DFT results

At the DFT-HSE06 level, Sn substituting for Ge (7-fold site) in ZrNi2Ge3 [I4/mmm] (1 in 12) shows a substitutional energy of 0.54 eV.

According to DFT-r2SCAN, Pd substituting for Si in Si2N2O [Cmc21] (1 in 24) (remark: doubtful: the cell isn't fully relaxed) has a substitutional energy of 9.51 eV.

According to DFT-r2SCAN, a substitutional tin impurity at the zirconium site (Sn_Zr) (site 4 of 4) in Zr5Te6 [P-3m1] (1 out of 15) has a substitutional energy of 2.71 eV.

According to DFT-r2SCAN, a substitutional gallium impurity at the boron site (Ga_B) in LaMn2BSi2 [P4/mmm] (1 out of 4) (remark: doubtful: the cells may be in different spin or electronic states, so their differences needn't come from the stated change) has a substitutional energy of 0.53 eV.

At the r²SCAN+SOC level, a substitutional lead impurity at the bismuth site (Pb_Bi) (9-fold site) in Ba10Bi4O3 [I4/mmm] (1 out of 8) (remark: doubtful: it includes the strain energy of another functional's geometry) shows a substitutional energy of 0.51 eV.

At the PET-OMat-S (machine-learned potential) level, a substitutional arsenic impurity at the silicon site (As_Si) (site 2 of 2) in Pt4Ni2GeSi2 [Pm] (1 out of 8) shows a substitutional energy of 1.74 eV.

According to DFT-PBEsol, a substitutional oxygen impurity at the nitrogen site (O_N) (next to 3 Hf and 3 Zr) in Hf2Zr2VN5 [R-3m] (1 out of 20) (remark: doubtful: the cells may differ in a second way, such as a distortion that only some of them made, so their differences needn't come from the stated change) has a substitutional energy of -1.41 eV.

According to PET-OMat-S (machine-learned potential), a substitutional tin impurity at the gallium site (Sn_Ga) in CsGaSe2 [C2/c] (1 out of 8) has a substitutional energy of 1.31 eV.

At the DFT-PBEsol level, Fe substituting for Mn in SrMnP [P4/nmm] (1 in 8) shows a substitutional energy of -0.07 eV.

At the DFT-r2SCAN level, Ge substituting for Sb (site 1 of 3) in Ga7As4Sb3 [P1] (1 in 6) (remark: doubtful) shows a substitutional energy of 0.62 eV.

According to DFT-r2SCAN, a substitutional bismuth impurity at the antimony site (Bi_Sb) in VSbO5 [C2/c] (1 out of 4) (remark: doubtful) has a substitutional energy of 2.58 eV.

According to DFT-HSE06, Se substituting for As (site 3 of 3) in Al5BN3As3 [P3m1] (1 in 12) has a substitutional energy of -0.30 eV.

At the DFT-PBEsol level, a substitutional silicon impurity at the antimony site (Si_Sb) in Ga5AlP4Sb2 [Pmm2] (1 out of 8) shows a substitutional energy of 0.49 eV.

According to rev-vdW-DF2, a substitutional palladium impurity at the niobium site (Pd_Nb) in 2H-niobium(IV) sulfide (1 out of 8) has a substitutional energy of 2.97 eV.

According to DFT-PBEsol, a substitutional bismuth impurity at the indium site (Bi_In) in chalcopyrite copper indium selenide (1 out of 8) has a substitutional energy of 1.27 eV.

At the mBEEF level, a substitutional bismuth impurity at the mercury site (Bi_Hg) in ordered Hg0.5Zn0.5Se [I-42d] (1 out of 10) (remark: doubtful: it includes the strain energy of another functional's geometry) shows a substitutional energy of 1.31 eV.

According to SevenNet-l3i5 (machine-learned potential), a substitutional platinum impurity at the nickel site (Pt_Ni) (site 1 of 2) in FePdNi6 [P-6m2] (1 out of 18) has a substitutional energy of -0.19 eV.

At the rVV10 level, a substitutional antimony impurity at the titanium site (Sb_Ti) (15-fold site) in hexagonal pentatitanium trisilicide (1 out of 20) (remark: doubtful: it includes the strain energy of another functional's geometry) shows a substitutional energy of 2.79 eV.

At the DFT-r2SCAN level, a substitutional manganese impurity at the cobalt site (Mn_Co) (site 1 of 3) in Co7B3 [P63mc] (1 out of 28) shows a substitutional energy of -0.25 eV.

According to SevenNet-l3i5 (machine-learned potential), Ni substituting for Co in BaCoGa6 [P4/mmm] (1 in 4) has a substitutional energy of -0.32 eV.

At the MS1 level, Te substituting for Pt in PtCoO2 [R-3m] (1 in 7) (remark: doubtful: it includes the strain energy of another functional's geometry) shows a substitutional energy of 0.31 eV.

At the DFT-r2SCAN level, a substitutional scandium impurity at the calcium site (Sc_Ca) (10-fold site) in Ca5Pt2 [P-1] (1 out of 20) shows a substitutional energy of 0.20 eV.

According to LAK, a substitutional silicon impurity at the indium site (Si_In) in beta-indium(II) selenide (1 out of 16) (remark: doubtful: it includes the strain energy of another functional's geometry) has a substitutional energy of 2.37 eV.

According to PET-OMat-S (machine-learned potential), a substitutional bismuth impurity at the tin site (Bi_Sn) in GeSi5C5Sn [Pm] (1 out of 4) has a substitutional energy of 2.41 eV.

At the DFT-r2SCAN level, S substituting for N in CrWCN [P3m1] (1 in 9) shows a substitutional energy of 1.93 eV.

At the vdW-DF-C09 level, Cu substituting for Ni (next to 12 Al) in Ni3Al8 [C2/m] (1 in 9) (remark: doubtful: it includes the strain energy of another functional's geometry) shows a substitutional energy of 0.70 eV.

According to MACE-MPA-0 (machine-learned potential), Nb substituting for Ta (8-fold site) in Ta3Ru4Al [R-3m] (1 in 12) has a substitutional energy of 0.32 eV.

According to MS1, a substitutional tin impurity at the magnesium site (Sn_Mg) (next to 4 In and 8 Mg) in ordered Mg3In0.5Al0.5 [P4/mmm] (1 out of 24) (remark: doubtful: it includes the strain energy of another functional's geometry) has a substitutional energy of -0.14 eV.

According to DFT-PBEsol, a substitutional aluminum impurity at the zinc site (Al_Zn) (site 3 of 3) in SrZn3 [C2/m] (1 out of 27) has a substitutional energy of -0.15 eV.

According to r²SCAN+rVV10, a substitutional sulfur impurity at the oxygen site (S_O) (2-fold site) in Rb3NaW2O8 [P-3m1] (1 out of 24) has a substitutional energy of 2.33 eV.

At the DFT-PBEsol level, a substitutional tin impurity at the aluminum site (Sn_Al) (site 3 of 3) in ordered Ga0.5Al0.5As [P3m1] (1 out of 9) shows a substitutional energy of 1.48 eV.

According to DFT-r2SCAN, a substitutional sulfur impurity at the oxygen site (S_O) (4-fold site) in BaSiP2O8 [C2/m] (1 out of 24) has a substitutional energy of 3.47 eV.